rutile hafnium oxide (space group P4₂/mnm, tetragonal) by r2SCAN meta-GGA => lowest optical phonon at the zone centre (negative if imaginary) 96.45 cm⁻¹